Computed values

B2Co9Ge4 (I-42m, No. 121) by SevenNet-0 (machine-learned potential) => min. optical phonon freq. at Γ (imag. as negative) 80.83 cm-1
Cl7FGe2Hf (Cm, No. 8) by rev-vdW-DF2 => formation energy -1.6 eV per atom
Fe7Ge (I4/mmm) by DFT (PBEsol) => calculated band gap E_g 0.0 eV
Ge2HgS2Te (P-3m1, No. 164) by hybrid DFT (HSE06) (remark: doubtful) => calculated E_g^dir 1.181 eV